With rev-vdW-DF2, we obtain for the dissociation step *SiCl3CH3 → *CH3 + *SiCl3 on the (110) facet of CoSi2 terminated by both Co and Si (remark: a lower path, on which other bonds change too, may exist) a TS C···Si distance (bond cleavage) of 2.16 angstrom, a magnitude of the TS imaginary frequency with the slab atoms held fixed of 587 1/cm, a net Bader charge of the adsorbate at the transition state of -0.49 e and a ZPVE correction to the forward barrier height of -0.06 eV.
Calculations on the reaction SiC(CH3)(CHC(CH3)(O))(O)* → acac* + Si* on Rh(100) (acac: acetylacetonate) with rev-vdW-DF2 yield a TS C···Si distance (bond cleavage) of 2.23 angstrom, a magnitude of the TS imaginary frequency with the slab atoms held fixed of 104 1/cm, a net Bader charge of the adsorbate at the transition state of -0.15 e and a ZPVE correction to the forward barrier height of 0.00 eV.